With HSE06 + SOC, we obtain for free holes in alpha-ZnP2 a Seebeck coefficient S at T = 900 K and doping concentration 1e+18 cm⁻³ of 728 μV/K, a Seebeck coefficient S at T = 900 K and doping concentration 1e+19 cm⁻³ of 530 μV/K, a Seebeck coefficient S at T = 900 K and doping concentration 1e+20 cm⁻³ of 333 μV/K and a Seebeck coefficient S at T = 900 K and doping concentration 1e+21 cm⁻³ of 149 μV/K.
Calculations on holes in Au2HfTe3 (space group C2/m) with HSE06 + SOC yield a Seebeck coefficient S at T = 900 K and doping concentration 1e+18 cm⁻³ of 54 μV/K.
With HSE06 + SOC, we obtain for free holes in YAl3C3 (space group #194) a Seebeck coefficient S at T = 900 K and doping concentration 1e+18 cm⁻³ of 23 μV/K.
With HSE06 + SOC, we obtain for free holes in Ta2NiSe7 (space group #12) a Seebeck coefficient S at T = 900 K and doping concentration 1e+18 cm⁻³ of -1 μV/K and a Seebeck coefficient S at T = 900 K and doping concentration 1e+19 cm⁻³ of 0 μV/K.
With HSE06 + SOC, we obtain for free holes in SrAs2O6 (space group #162) (remark: The holes are so heavy that they may hop rather than move in bands, which the calculation assumes) a Seebeck coefficient S at T = 900 K and doping concentration 1e+18 cm⁻³ of 918 μV/K, a Seebeck coefficient S at T = 900 K and doping concentration 1e+19 cm⁻³ of 719 μV/K, a Seebeck coefficient S at T = 900 K and doping concentration 1e+20 cm⁻³ of 521 μV/K and a Seebeck coefficient S at T = 900 K and doping concentration 1e+21 cm⁻³ of 322 μV/K.
Calculations on holes in VFe4AlSi2 (space group R-3m) with HSE06 + SOC yield a Seebeck coefficient S at T = 900 K and doping concentration 1e+18 cm⁻³ of 732 μV/K, a Seebeck coefficient S at T = 900 K and doping concentration 1e+19 cm⁻³ of 543 μV/K, a Seebeck coefficient S at T = 900 K and doping concentration 1e+20 cm⁻³ of 347 μV/K and a Seebeck coefficient S at T = 900 K and doping concentration 1e+21 cm⁻³ of 165 μV/K.
With r2SCAN + SOC, we obtain for free carriers (electrons) in ScNiSi3 (space group #65) (remark: The undoped crystal's own electrons and holes change the coefficient by 10 μV/K or more up to 10²¹ per cm³ at 300 K, up to 10²¹ at 600 K and up to 10²¹ at 900 K, and the second set's often at heavier doping and lower temperature too. Those values, of which some even have their sign reversed, hang on the overlap, and on giving electrons and holes the same relaxation time) a Seebeck coefficient S at T = 900 K and doping concentration 1e+18 cm⁻³ of 9 μV/K, a Seebeck coefficient S at T = 900 K and doping concentration 1e+19 cm⁻³ of 9 μV/K and a Seebeck coefficient S at T = 900 K and doping concentration 1e+20 cm⁻³ of 9 μV/K.
Calculations on free holes in Sb2Te3 (space group #12) with HSE06 + SOC yield a Seebeck coefficient S at T = 900 K and doping concentration 1e+18 cm⁻³ of -14 μV/K.
Calculations on free carriers (electrons) in As8Te9 (space group #166) with r2SCAN + SOC (remark: The undoped crystal's own electrons and holes change the coefficient by 10 μV/K or more up to 10¹⁹ per cm³ at 300 K, up to 10²⁰ at 600 K and up to 10²⁰ at 900 K, and the second set's often at heavier doping and lower temperature too. Those values hang on the overlap, and on giving electrons and holes the same relaxation time. r2SCAN can close a real gap. HSE06 gives these bands no gap) yield a Seebeck coefficient S at T = 900 K and doping concentration 1e+18 cm⁻³ of -36 μV/K and a Seebeck coefficient S at T = 900 K and doping concentration 1e+19 cm⁻³ of -41 μV/K.
With HSE06 + SOC, we obtain for free holes in SnS2 (space group #166) a Seebeck coefficient S at T = 900 K and doping concentration 1e+18 cm⁻³ of 855 μV/K, a Seebeck coefficient S at T = 900 K and doping concentration 1e+19 cm⁻³ of 656 μV/K, a Seebeck coefficient S at T = 900 K and doping concentration 1e+20 cm⁻³ of 458 μV/K and a Seebeck coefficient S at T = 900 K and doping concentration 1e+21 cm⁻³ of 264 μV/K.
Calculations on holes in MgCd7O8 (space group P3m1) with HSE06 + SOC yield a Seebeck coefficient S at T = 900 K and doping concentration 1e+18 cm⁻³ of 782 μV/K, a Seebeck coefficient S at T = 900 K and doping concentration 1e+19 cm⁻³ of 585 μV/K, a Seebeck coefficient S at T = 900 K and doping concentration 1e+20 cm⁻³ of 388 μV/K and a Seebeck coefficient S at T = 900 K and doping concentration 1e+21 cm⁻³ of 197 μV/K.
With r2SCAN + SOC, we obtain for free carriers (electrons) in rhombohedral Sb2Se3 (remark: The undoped crystal's own electrons and holes change the coefficient by 10 μV/K or more up to 10¹⁸ per cm³ at 300 K, up to 10¹⁹ at 600 K and up to 10¹⁹ at 900 K, and the second set's often at heavier doping and lower temperature too. Those values, of which some even have their sign reversed, hang on the gap, and on giving electrons and holes the same relaxation time. r2SCAN usually makes a gap too narrow. HSE06 gives these bands a gap of 0.19 eV) a Seebeck coefficient S at T = 900 K and doping concentration 1e+18 cm⁻³ of 12 μV/K.
With HSE06 + SOC, we obtain for electrons in KLiYF5 (space group P21/c) a Seebeck coefficient S at T = 900 K and doping concentration 1e+21 cm⁻³ of -51 μV/K.
Calculations on free holes in MnAlSi (space group #62) with HSE06 + SOC yield a Seebeck coefficient S at T = 900 K and doping concentration 1e+18 cm⁻³ of 797 μV/K, a Seebeck coefficient S at T = 900 K and doping concentration 1e+19 cm⁻³ of 599 μV/K, a Seebeck coefficient S at T = 900 K and doping concentration 1e+20 cm⁻³ of 402 μV/K and a Seebeck coefficient S at T = 900 K and doping concentration 1e+21 cm⁻³ of 219 μV/K.
Calculations on free holes in TeO3 (space group #12) with HSE06 + SOC yield a Seebeck coefficient S at T = 900 K and doping concentration 1e+18 cm⁻³ of 887 μV/K, a Seebeck coefficient S at T = 900 K and doping concentration 1e+19 cm⁻³ of 689 μV/K, a Seebeck coefficient S at T = 900 K and doping concentration 1e+20 cm⁻³ of 490 μV/K and a Seebeck coefficient S at T = 900 K and doping concentration 1e+21 cm⁻³ of 294 μV/K.
With HSE06 + SOC, we obtain for free holes in Bi2Te3 (space group #42) a Seebeck coefficient S at T = 900 K and doping concentration 1e+19 cm⁻³ of -23 μV/K.